DFT results

With PET-OMat-S+D3(BJ) (machine-learned potential), we obtain for Al1 B1 N2 [P-4m2, #115] (-3.6% biaxial strain in the (001) plane) an energy relative to the unstrained structure of 35.65 meV/atom and an average in-plane normal stress (+ tensile, − compressive) of -20.93 GPa.
With DFT (PBE), we obtain for Ge1 Sb4 Si2 [P2$_{1}$/m, #11] a volume of 33 A^3/atom.
Calculations on MnCoSe [F-43m] (on the lattice of MnCoTe) with DFT (PBEsol) yield a lowest q = 0 optical phonon frequency ν$_{opt}$ (minus sign if imaginary) of 140.7 cm-1.
With DFT (PBEsol), we obtain for Mg1 O2 Sn1 [P2$_{1}$/m, #11] (-0.5% uniaxial strain along [010]) a volume of 16 A^3/atom.
With SCAN, we obtain for V2PtNiSi4 [Pm] a D(E) averaged from about 0.2 eV below to about 0.2 eV above E$_{F}$ of 0.344 states/eV per atom.
With PBE+D3(BJ), we obtain for Bi2 Cu2 Mg1 O8 Sr2 [I4/mmm, #139] (at 4.5 GPa) a volume of 13 A^3/atom.
Calculations on C2 N3 Ti5 [R-3m, #166] with DFT (PBEsol) yield a volume of 10 A^3/atom.
With DFT (r2SCAN), we obtain for ordered W$_{0.4}$Mo$_{0.6}$ [C2/m, #12] (+2% uniaxial strain along [001], other dimensions held) a calculated band gap of 0.0 eV.